{"formula": "SiHMe3 adsorbed on fluorinated bixbyite Y2O3(111), with 3.1 bridging F per nm²", "case": "associative (non-dissociative) adsorption at 0.52 nm⁻²", "xc": "ωB97M-V//r2SCAN+rVV10", "remark": "not checked against measurements", "energy of adsorption, negative when adsorption is favorable [eV]": -0.90}
{"formula": "R3m γ-InSe with 3.12% Zn_In (Zn concentration 5.3×10²⁰ cm⁻³)", "case": "bulk layered crystal, periodic neutral dopants, site beside 3 Se and 1 In (lower half of its layer, along z), undoped r2SCAN+rVV10 lattice, site symmetry 3m, no SOC", "xc": "LAK on r2SCAN+rVV10 geometries", "remark": "not checked against measurements; another form is close in energy, and other methods may prefer it", "carrier group velocity at the Fermi surface divided by that of the pristine host band, corrected for the array's zone folding": 0.97, "fraction of spectral weight remaining in the unfolded band at the Fermi surface (FS) [%]": 79, "Zn contribution to the band at the Fermi level [%]": 3.9, "site-projected band weight at the Fermi surface (replaced atom, before doping) [%]": 0.9}